gas-phase reaction Sb(NHtBu)3 → Sb(NH2)(NHtBu)2 + Me2C=CH2 | PBE0-D3(BJ) (remark: not checked against measurements) | one-step enthalpic barrier at 298 K 262.2 kJ/mol | entropy of activation at 298 K and 1 bar (one step) -2 J/(mol K)
amorphous ternary oxide containing indium and zinc in a mole ratio of 2 to 1, O atom (bonded to 3 In and 1 Zn; 3.40 Å from the defect) at an O vacancy (charge +2; the missing O was bonded to 4 In; nearest metals In at 2.0 Å, In at 2.1 Å, In at 2.3 Å, In at 2.6 Å and In at 3.4 Å) | r²SCAN (remark: such values missed their lab check; a learned potential made the glass) | ¹⁷O QCC (C_Q) 3.28 MHz | asymmetry ηQ of the quadrupole coupling tensor 0.27
SiH₂(GeH₃)–GeH₃ + H2O (aqueous Si–Ge cleavage, SiGe cluster model), 3 further explicit waters, in pure water, associative path | DLPNO-CCSD(T)/CBS//B3LYP-D4 plus ωB97M-V/SMD solvation (remark: this method missed its lab check) | ΔG(separated reactants → reactant complex) at 25 °C 22.8 kJ/mol | Gibbs free energy at 25 °C of adduct intermediate Int1 referenced to the infinitely separated reactants 126.5 kJ/mol | Gibbs free energy of TS2 (Si–Ge bond cleavage) relative to the separated reactants at 25 °C 131.0 kJ/mol | Gibbs energy of the 2nd intermediate with respect to the infinitely separated reactants at 25 °C (bond ruptured, new group attached to the centre) 110.1 kJ/mol | ΔG(separated reactants → TS3) at 25 °C with 2 H transfers in TS3 110.9 kJ/mol | Gibbs free energy of the product complex relative to the separated reactants at 25 °C -27.5 kJ/mol
clean Cu(111), ordered monolayer of the sulfonic acid C4H10O3S (R-SO3H → RSO3* + ½ H2, R = butyl) | rev-vdW-DF2 (remark: not checked against measurements; a small difference, which magnifies errors) | incremental reaction energy per added molecule (3.64 → 4.55 nm⁻², negative if exothermic) -1.6 eV | incremental reaction energy per added molecule (4.55 → 5.21 nm⁻², negative if exothermic) -0.6 eV
SiCl3N(CH3)2 adsorbed on Si-terminated PtSi(011) (axes b < a < c) | rev-vdW-DF2 (remark: this method missed its lab check) | ΔE_ads (negative for stable adsorption) -0.90 eV | E_form relative to CH₄, NH₃, SiH₄, HCl and H₂ gases -1.99 eV
TiCl4 adsorbed on bare amorphous InGaZnO4, coverage 0.86 per nm², intact | RPBE-D3//r2SCAN+rVV10 (remark: not checked against measurements; one small patch, and a learned potential made the glass) | binding energy to the surface (negative if bound) -2.28 eV
polar orthorhombic (Pca21) ZrO2 with Y on 6.25% of the cation sites and Ta on 6.25% of the cation sites, (001) film at +2% biaxial strain, one quasi-random Zr28Y2Ta2O64 cell | r2SCAN+rVV10 | volume per cation site 35.00 Å3 | mean polar displacement of the anions from their fluorite sites 0.258 Å | mean biaxial stress (tension positive) 7.7 GPa
gaseous Au(NH3), name: amminegold | PBE0-D3(BJ)//ωB97X-D3(BJ) (remark: not checked against measurements) | IE_v 7.06 eV | IE_ad 6.79 eV | vertical electron affinity EA_v 0.72 eV | adiabatic electron affinity (anion is a weakly bound complex of fragments) 1.83 eV | vertical electron detachment energy of the weakly bound anionic fragment complex 2.31 eV
a-In–Ga–Zn–O with cation ratio In:Ga:Zn = 5:1:3, O atom (of a hydroxyl; neighbours Zn at 1.96 Å (which has 4 O), In at 2.20 Å (6 O), In at 2.63 Å (6 O); H at 0.997 Å; 1.0 Å from the defect) at interstitial H (charge +1; as a hydroxyl; nearest metals Zn at 2.4 Å, In at 2.5 Å, In at 2.8 Å, In at 3.0 Å and In at 3.1 Å) | r2SCAN with half a core hole (remark: such values missed their lab check; a learned potential made the glass) | defect-induced shift of the same atom's O K-edge onset 1.95 eV | shift in the center of gravity of the O K-edge absorption relative to the same atom without the defect 1.31 eV
the reaction CHCHCHCHCCHO* + O* → CCHCHCHCCHO* + OH* on Ir(211) | rev-vdW-DF2 (remark: a much lower path may exist) | stretched C-H bond length in the TS geometry (bond breaking) 1.35 Å | r(H···O) of the newly forming bond in the transition structure 1.34 Å | magnitude of the imaginary vibrational wavenumber at the saddle point, slab kept rigid 1532 cm-1 | q_Bader(ads) at the TS -1.24 e | E_ZPE(TS) − E_ZPE(IS) -0.18 eV
dissociation of adsorbed SiI₂OH into adsorbed SiIOH and adsorbed I on the Ru/Si-terminated (110) surface of CsCl-type RuSi | RPBE//rev-vdW-DF2 | activation energy (Ea) relative to the adsorbed reactant state 0.20 eV
gaseous [LiCl]2, name: lithium chloride dimer | PBE0-D3(BJ)//ωB97X-D3(BJ) (remark: not checked against measurements) | IE_v 10.25 eV | IE_ad 9.25 eV
amorphous Si₃N₄ surface with 4.3 NH₂ and 4.3 NH groups per nm², Sn atom (bonded to 4 N, and to N of the surface) of intact adsorbed Sn(NMe2)4, coverage 0.86 per nm² | r2SCAN on r2SCAN+rVV10 geometries (remark: one small patch, and a learned potential made the glass; the surface is metastable, as it has a lower form; partly dissociated, with a bond stretched by over 18%; a bond of the surface opens; less sure, as electrons probably drifted into a level that the hole pulls down) | final-state Bader charge of Sn, including the core-hole charge 2.26 e | core-hole-induced increase in the adsorbate's Bader electron count (overestimates CT) 0.22
pristine monoclinic HfO₂(1̄11), C atom (bonded to 3 H and C; 2.3 Å above the adsorbate-free surface's top heavy atom) of intact adsorbed AlEt3, coverage 0.76 per nm² | r2SCAN on r2SCAN+rVV10 geometries | Bader charge on C in the ground state 0.04 e | final-state Bader charge of C, including the core-hole charge -1.07 e | core-hole-induced increase in the adsorbate's Bader electron count (overestimates CT) 0.09
gaseous CoHCl, name: chlorohydridocobalt | PBE0-D3(BJ)//ωB97X-D3(BJ) (remark: not checked against measurements) | IE_v 10.58 eV | IP_ad (cation rearranges during geometry optimization) 8.60 eV | vertical electron affinity EA_v 1.94 eV | EA_ad 1.96 eV | anion vertical electron detachment energy (VEDE) 1.99 eV
pristine RuAl (110) facet, surface Ru atom (bonded to 6 Al and 4 Ru, and to Cl and Al of the adsorbate; 0.1 Å above the adsorbate-free surface's top heavy atom) beside reacted AlCl3 (split into AlCl2 (on Ru) and Cl (on Al and Ru)), coverage 1.00 per nm² | RPBE ΔSCF on r2SCAN+rVV10 geometries (remark: its lab check passed, but had no case like this; other products may be lower) | XPS chemical shift of Ru 3d5/2 from the substrate component 0.11 eV
substoichiometric polar Pca2_1 Hf₀.₂₅Zr₀.₇₅O₂ with uncompensated oxygen vacancies occupying 6.25% of the O sublattice, stress-free, one quasi-random Zr24Hf8O60 cell | GGA-PBEsol (remark: not checked against measurements) | mean static dielectric constant at fixed strain 25.8 | ⟨ε∞⟩ 6.73 | low-frequency dielectric constant along [100], the long axis, at constant strain 22.6 | strain-clamped static dielectric constant εbb 27.6 | εcc(0) at fixed strain, c being the polar axis 27.2
CCHCO on Ru(0001) | RPBE//rev-vdW-DF2 (remark: the same calculation in rev-vdW-DF2 missed its lab check) | E_f [CH₄(g)/H₂O(g)/H₂(g) reference] 4.44 eV
parallel heterobilayer of PtSe₂ on HfSe₂ with AbC AbC stacking, sites lettered from the bottom, anions in capitals, strained to a common lattice | HSE06 on r2SCAN+rVV10 geometries (remark: not checked against measurements) | E_VBM − E_vac (top-side vacuum, k at 0.24 of Γ→K) -6.062 eV | layer-projected weight of the valence band maximum (VBM) on layer 1 from the bottom 25 % | layer-projected weight of the valence band maximum (VBM) on layer 2 from the bottom 75 % | M-point conduction-band minimum (CBM) measured from the upper-surface vacuum level -4.938 eV | CBM weight on layer 1 from the bottom 99 % | CBM weight on layer 2 from the bottom 1 %
unimolecular decomposition of SiH₂(PH₃)(g) to SiH(PH₃)(g) and H(g) | PBE0-D3(BJ)//ωB97X-D3(BJ) (remark: not checked against measurements) | dissociation energy at 0 K 3.05 eV
CaCu₄In [F4̄3m, #216], r2SCAN structure | LAK + Boltzmann transport with a constant mean free path (remark: not checked against measurements) | three-axis average of the transverse orbital MR at a field-mean free path product of 100 T nm 1.0 % | three-axis average of the transverse orbital MR at a field-mean free path product of 1000 T nm 29 % | orbital contribution to the longitudinal magnetoresistance at Bλ = 100 T nm, averaged over x, y and z 0.51 % | orbital contribution to the longitudinal magnetoresistance at Bλ = 1000 T nm, averaged over x, y and z 11 %
bare WC(0001), ending in W versus amorphous SiO2 with 4.1 OH per nm², initial uptake of MoCl5 with no inhibitor, precursor at 10 Pa | transition-state theory on r2SCAN+rVV10 (no better than guessing on published processes) (remark: this method missed its lab check on sticking probabilities; first steps on ideal surfaces, not a film's selectivity; one patch of a glass that a learned potential made; the slab has a lower form; this approach missed its lab check on selectivity; uptake on SiO2 may be too low; uptake on WC(0001) may be too high) | log10 of the uptake rate ratio, WC(0001) versus SiO₂, 250 °C 1 | log10 of the uptake rate ratio, WC(0001) versus SiO₂, 400 °C 1.8 | log10 of the uptake rate ratio, WC(0001) versus SiO₂, 550 °C 2.2
amorphous ternary oxide containing indium and gallium in a mole ratio of 1 to 5, Ga atom (bonded to 4 O at 1.81 to 1.89 Å), defect-free, quenched sample 1 | LAK on r2SCAN geometries (remark: such values missed their lab check; a learned potential made the glass) | ⁷¹Ga quadrupole coupling C_Q (eQV_zz/h) 23.6 MHz
hydroxylated α-cristobalite SiO₂(101) with 4.9 single silanols per nm², reaction O-AlMeCl* + NH3 → O-AlCl(NH2)* + CH4 (co-reactant's ligand exchange; following O-H* + AlMe2Cl → O-AlMeCl* + CH4; the grafted Al is bonded to one O and one OH of the surface), 1.63 nm² cell | HSE06-D3(BJ)//r2SCAN+rVV10 (remark: not checked against measurements) | E_ads of the unreacted molecule (negative = bound) -1.29 eV | energy of reaction between isolated reactants and isolated products -0.84 eV | E_rxn at the most stable site found (separated products vs. separated reactants) -1.03 eV | energy of reaction from isolated reactants to adsorbed products, before any product desorbs -1.03 eV | E_des of the gaseous product 0.18 eV
reaction MoO2(acac)2* → MoO(acac)2* + O* on Mo(110) precovered with 3.4 C2H5 per nm², 1.75 nm² cell, acac: acetylacetonate | harmonic transition-state theory on RPBE//rev-vdW-DF2 (remark: may be too fast, as any rise to the separated fragments isn't counted) | log10 of the forward rate constant in s⁻¹ at 200 °C 6.1 | log10 of the forward rate constant in s⁻¹ at 300 °C 7.3 | log10 of the forward rate constant in s⁻¹ at 400 °C 8.2 | log₁₀ of the reaction probability per gas-surface collision at 300 °C, without blocking by the layer -7.1
gas-phase ion-pair formation e⁻ + ScEtCl2 → ScCl2⁻ + C2H5⁺ + e⁻ | r2SCAN-D4//ωB97X-D3(BJ) (remark: not checked against measurements) | thermochemical threshold at 0 K 9.66 eV
zincblende carborundum, Co(Si), charge +1, no free-carrier scattering, 1e20 defects/cm³ | PBEsol (partly with r2SCAN force constants) + T-matrix and Boltzmann transport (remark: the same calculation in r2SCAN missed its lab check on dopants that give free carriers; the defect's scattering is probably a little low; may not be converged in the phonon mesh; from a small supercell, whose images affect the defect strongly) | relative decrease in lattice thermal conductivity κL at room temperature 48 % | 1/κ_defective − 1/κ_pristine at room temperature 1.9 m K/kW
gas-phase reaction SiH4 → SiH2 + H2 | transition-state theory on CCSD(T)//PBE0-D3(BJ) (remark: not checked against measurements) | decadic logarithm of k∞ in s⁻¹ at a temperature of 200 °C -12.2 | decadic logarithm of k∞ in s⁻¹ at a temperature of 300 °C -7.6 | decadic logarithm of k∞ in s⁻¹ at a temperature of 400 °C -4.3
tetragonal P4mm PbTiO₃(001) ferroelectric capacitor with Pt(001) electrodes under short-circuit boundary conditions, 17 cation planes thick, ending in PbO, fcc Pt strained to fit the film, abrupt single-domain model, at the interface that the polarization points toward | r2SCAN+rVV10 (remark: not checked against measurements) | N_contacts/A for Pb(film)–Pt(electrode) 6.6 per nm² | length of the shortest contact between lead in the film and platinum in the electrode 2.66 Å | average Pb–Pt contact length (Pb in the film, Pt in the electrode) 2.66 Å
Si:Ge (Fd-3m, [Ge] = 9.2×10²⁰ cm⁻³, 1.85% of Si sites), periodic array of neutral dopants, at the undoped r2SCAN lattice, no spin-orbit coupling | LAK on r2SCAN geometries (remark: not checked against measurements) | free-carrier-to-dopant ratio n_free/N_dop (carriers in host bands) 0.00
anatase TiO2 with 1 Ba for Ti and 2 Ta for Ti in 8 formula units, lowest arrangement found, stress-free, space group P2, the ideal anatase cell's axes a ≤ b | DFT-LDA (remark: not checked against measurements) | length of lattice vector a 3.789 Å | lattice constant b 3.789 Å | unit cell parameter c 10.846 Å | volume per f.u. 38.93 Å3 | maximum deviation of the cell angles from 90° 0.3 °
As_Si substitutional defect at the (113) twin boundary in C54-type TiSi₂, one solute atom per 0.72 nm², with a the shortest axis and c the longest | r²SCAN (remark: not checked against measurements; the fracture surfaces are metastable) | Rice-Wang change in work of separation per solute atom, solute at its most stable site on either fracture surface (negative if embrittling) -1.03 eV | change in the Griffith work of interfacial separation due to the solute (most stable site on either fracture surface) -0.23 J m⁻² | E_seg^FS (substitutional in bulk TiSi₂ → lowest-energy site on either fracture surface, negative = bound) -1.23 eV